Task: estimate the vdW-DF-cx result for TiHf2S4Se2 (P-3m1) (remark: doubtful: it includes the strain energy of another functional's geometry).
Answer: E_f -1.6 eV per atom

Q: What does LDA give for MnFe2Al intermetallic (Fm-3m) (remark: not the ground state)?
A: The E_f is -0.2 eV per atom.

Task: estimate the r²SCAN result for BeCaHSb (P3m1).
Answer: E_f -0.7 eV per atom

Q: What does PET-OMat-S (machine-learned potential) give for YGaH6 (R-3m)?
A: The E_f is 0.0 eV per atom.

Task: estimate the PBEsol result for hafnium vanadium molybdenum silicide (Hf6VMoSi4) (C2/m).
Answer: E_f -0.5 eV per atom

Q: What does optB88-vdW give for InGaAlSb3 (C2221) (remark: doubtful: it includes the strain energy of another functional's geometry)?
A: The E_f is -0.1 eV per atom.

Task: estimate the HSE06 result for HfTiSn2C4 (P3m1).
Answer: E_f 0.3 eV per atom

Task: estimate the r²SCAN result for MgHgCdS3 (Imm2).
Answer: E_f -0.9 eV per atom

Task: estimate the r²SCAN result for lanthanum molybdenum oxide (La6MoO12) (R-3).
Answer: E_f -3.4 eV per atom

Task: estimate the RPA@r2SCAN result for hafnium magnesium boride (HfMgB4) (P6/mmm) (1 + 1 superlattice) (remark: doubtful: it includes the strain energy of another functional's geometry).
Answer: E_f -0.6 eV per atom

Q: What does r2SCAN-L give for YPt3Ga4 (P4/mmm)?
A: The E_f is -0.8 eV per atom.

Task: estimate the rVV10 result for HfPtSSe5Sn (P1).
Answer: E_f -0.6 eV per atom